1. monoclinic HfO2 [P21/c], Lu on Hf's site next to Si on Hf's site, charge 0, spin 1/2, about C1 symmetry, nucleus: Hf with 7 O at 2.02 to 2.27 Å, 2.12 Å from the atom with the most spin: DD-PBE0 on HSE06 geometries (remark: a lower, rearranged state exists; the isotropic part lacks core polarization) Hf-177 isotropic HFCC -21.2 MHz, dipolar ¹⁷⁷Hf hyperfine coupling constant T (A∥ = a_iso + 2T) 0.75 MHz
2. (101) surface of α-cristobalite SiO₂ with 4.9 Q³ silanols per nm², reaction O-SnI3* + H2O → O-SnI2(OH)* + HI (co-reactant's ligand exchange; following O-H* + SnI4 → O-SnI3* + HI; the grafted Sn is bonded to one O of the surface), 1.63 nm² cell: HSE06-D3(BJ)//r2SCAN+rVV10 with a CCSD(T) cluster correction (remark: not checked against measurements) reactant adsorption energy (negative if bound) -0.70 eV, overall reaction energy ΔE (isolated reactants → isolated products) 0.70 eV, energy of reaction with all products still adsorbed, relative to the isolated reactants 0.28 eV, gaseous product desorption energy 0.42 eV
3. the reaction N2H4* → 2 NH2* on Rh(100): RPBE//rev-vdW-DF2 (remark: not checked against measurements) reaction energy for separately adsorbed reactants and products -1.78 eV
4. bare C54-TiSi2(001), C atom (bonded to 3 H and N; one of 8 alike) of intact adsorbed Ti(NMe2)4, coverage 0.64 per nm²: r2SCAN on r2SCAN+rVV10 geometries (remark: the thin slab distorts; the surface is metastable, as it has a lower form; partly dissociated, with a bond stretched by over 18%) ground-state Bader charge of C 0.35 e, Bader charge of C with the core hole (hole charge included) -0.79 e, core-hole-induced increase in the adsorbate's Bader electron count (overestimates CT) 0.52, full span of initial-state C 1s XPS shifts within the set of like atoms (highest − lowest) 0.46 eV
5. monoclinic ZrO2 [P21/c], Ga on Zr's site next to Ga on Zr's site, charge -2: r²SCAN Bader partial charge q on one oxygen atom lying 1.1 Å from the defect center -1.30 e, ⟨q_Bader⟩ over 2 O atoms at 2.1 Å from the defect centre -1.29 e, Bader partial charge q on one oxygen atom lying 2.4 Å from the defect center -1.30 e, Bader partial charge q on one oxygen atom lying 2.7 Å from the defect center -1.34 e, Bader partial charge q on one zirconium atom lying 2.9 Å from the defect center 2.65 e, ⟨q_Bader⟩ over 2 O atoms at 2.9 Å from the defect centre -1.34 e
6. amorphous indium-gallium oxide (1:1 In:Ga), O atom (bonded to 3 In and 1 Ga; 3.10 Å from the defect) at an O vacancy with one H 3.0 Å away (charge +1; as H on metal; the missing O was bonded to 2 In and 2 Ga; the metals nearest to the vacant site are In at 2.2 Å, Ga at 2.4 Å, Ga at 2.4 Å, In at 2.8 Å and Ga at 3.4 Å): LAK on r2SCAN geometries (remark: such values missed their lab check; a learned potential made the glass) ¹⁷O QCC (C_Q) -2.72 MHz
7. Ni on the W site at the (112)[1-10] symmetric tilt grain boundary in C11b WSi₂, substituting on the most open W site, one solute atom per 0.82 nm²: r²SCAN (remark: not checked against measurements) segregation energy from substitutional solution in the WSi₂ bulk (negative when the solute is bound) -0.05 eV
8. F-covered AlN(0001) (3 F per 4 topmost Al), surface Al atom (bonded to 3 N and F; 1.8 Å below the adsorbate-free surface's top heavy atom) beside intact adsorbed BCl3, coverage 1.00 per nm²: r2SCAN ΔSCF on r2SCAN+rVV10 geometries (remark: its lab check passed, but had no case like this; the slab has an unscreened polarization field; a bond of the surface opens) screening component of the substrate-referenced aluminum 2p3/2 binding-energy shift 0.28 eV
9. clean (110) surface of molybdenum, C atom (bonded to 3 H and C; one of 3 alike) of intact adsorbed tBuOH, coverage 0.89 per nm²: r2SCAN ΔSCF on r2SCAN+rVV10 geometries (remark: not checked against measurements) core-level C 1s binding-energy shift (relative to C bonded to 3 H and C in gaseous tBuOH, after adding the adsorbate-free surface's work function) -0.91 eV, initial-state part of the C 1s shift (relative to C bonded to 3 H and C in gaseous tBuOH, after adding the adsorbate-free surface's work function) 1.65 eV, final-state (screening) part of the C 1s shift (relative to C bonded to 3 H and C in gaseous tBuOH, after adding the adsorbate-free surface's work function) -2.56 eV
10. trivalent carbon defect bonded to three silicon atoms near the interface of SiO₂ on the polar faces of 4H-SiC, 0.8 Å into the 4H-SiC from interface 2, the C face, (000-1), of 4H-SiC against SiO2, total charge 0, reaction: C-F → bare C + F in a nearby bond: HISS + transition-state theory with a kT/h prefactor (remark: one path at one site in one model; the products have a lower arrangement; a lower spin state wasn't relaxed; not checked against measurements) reverse rate per second, log10, at T = 125 °C 9.6, reverse rate per second, log10, at T = 400 °C 11.2
11. GaAs, complex formed by a substitutional O impurity at the As site and an As vacancy, net spin 1 μB at charge +1 and 0 μB at charge 0, in a metastable form at charge +1: r²SCAN (remark: one charge is never the lowest (negative U); one vibration describes it poorly; from an extrapolated curve; such barriers missed their lab check, and real ones can be far lower) E_b,p (classical, CC diagram, q = 0 before capture) 0.05 eV, hole capture barrier from Marcus theory (initial charge state 0) 0.01 eV
12. SiHCl₃* dissociation to SiHCl₂* + Cl* on the Si-terminated (011) surface of MnP-type RhSi, axes ordered b < a < c, with a precoverage of 12.6 Si per nm², 1.58 nm² cell: optB88-vdW//rev-vdW-DF2 (remark: the same calculation in rev-vdW-DF2 missed its lab check on clean surfaces' barriers; the search may have missed a lower arrangement of the layer; the clean surface's value is doubtful; the saddle is mainly another motion than the bond's breaking; it binds differently on the clean surface) transition-state energy relative to that on the clean surface, both referenced to the gas phase 0.26 eV
13. gas-phase silylation reaction Ta(CH₃O)₅ + SiH₄ → Ta(CH₃O)₄(SiH₃) + CH₃OH: r2SCAN-D4//ωB97X-D3(BJ) (remark: not checked against measurements; the saddle lies below the separated products) ΔH‡ (298 K, singlet path, vs. separated reactants) 113.4 kJ/mol
14. IrAl [Pm-3m], Ni migration by the vacancy mechanism, on Ir's site, paired with a vacancy of Ir: r²SCAN (remark: not checked against measurements; the ideal crystal is unstable in this method; an upper bound; activation energies built on it missed their lab check) 3D migration barrier 4.70 eV, maximum saddle-point energy of the dopant-moving jumps, with the lowest dopant–vacancy pair as zero 2.53 eV
15. bare Ru(0001), band of the antisymmetric deformation of CH3 bonded to Si (mixed with the antisymmetric deformation of CH3 bonded to Ru and Si; 2 modes per cell) at the reacting site after the step SiHMe3 → SiMe3* + H*, 1.0 nm² cell: rev-vdW-DF2 (remark: such values missed their lab check in r2SCAN+rVV10; the product may have lower forms) harmonic freq. (intensity-weighted avg.) 1400 1/cm
16. GaN, complex formed by a substitutional Zn impurity at the Ga site and a substitutional Zn impurity at the Ga site, charge 0, spin 1, about Cs symmetry, nucleus: N with 3 Ga at 1.92 to 1.94 Å and 1 Zn at 2.02 Å, 3.21 Å from the atom with the most spin, mean of 2 alike: HSE (remark: probably depends on the cell's size) ¹⁴N A-tensor eigenvalue of smallest magnitude 1.02 MHz, nitrogen-14 hyperfine interaction tensor eigenvalue with the middle absolute value 2.77 MHz, ¹⁴N hyperfine A-tensor eigenvalue with the largest absolute value 10.6 MHz, core spin-polarisation contribution to the ¹⁴N Fermi contact term -3.83 MHz